Calculations on tetragonal Al2Au4TiSc (P4/mmm) with MACE-MPA-0 (machine-learned potential) yield a bulk elastic modulus of 124 GPa.

With SevenNet-l3i5 (machine-learned potential), we obtain for Li4HfS4 (I-42m) a bulk elastic modulus of 24 GPa.

With DFT (PBEsol), we obtain for trigonal PdCsO6Cl (P312) a bulk elastic modulus of 61 GPa.

Calculations on orthorhombic NiHfGe (Pnma) with PET-OMAD-S (machine-learned potential) yield a bulk elastic modulus of 159 GPa.

With DFT (PBEsol), we obtain for tetragonal CuTi2Ge (P4/mmm) a bulk elastic modulus of 144 GPa.

With DFT (PBEsol), we obtain for tetragonal AgCuCaSi2 (I-4m2) a bulk elastic modulus of 96 GPa.

Calculations on Ba2GaNbO6 (Fm-3m) with DFT (PBEsol) yield a bulk elastic modulus of 167 GPa.

With PBEsol+D3(BJ)+SOC, we obtain for rhombohedral Al3InP2Sb2 (R3m) a bulk elastic modulus of 67 GPa.